The reaction Si-O + HF → Si-F + H-O of one molecule with one Si-O bond in La2Si2O7 in the amorphous state (at one 1.61 Å bond picked for a low transition state, with the attacked Si bonded to 4 O, and the leaving O to 1 Si and 2 La at angles of 121° and 125° to the bond, with the molecule beside it, before it reacts) was studied in r2SCAN+rVV10 (remark: a learned potential made the glass; other bonds change too), where its distance from the attacked Si to the leaving O equals 1.64 Å, its distance from the attacked Si to the molecule's F equals 2.86 Å, its distance from the molecule's F to the transferred H equals 1.03 Å and its distance from the leaving O to the transferred H equals 1.38 Å.
The reaction Si-O + NH3 → Si-NH2 + H-O of one molecule with one Si-O bond in Y2Si2O7 in the amorphous state (at one 1.61 Å bond picked for a low transition state, with the attacked Si bonded to 4 O, and the leaving O to 1 Si and 2 Y at angles of 120° and 130° to the bond, with the molecule beside it, before it reacts) was studied in r2SCAN+rVV10 (remark: a learned potential made the glass; other bonds change too), where its distance from the attacked Si to the leaving O equals 1.61 Å, its distance from the attacked Si to the molecule's N equals 3.01 Å, its distance from the molecule's N to the transferred H equals 1.02 Å and its distance from the leaving O to the transferred H equals 1.99 Å.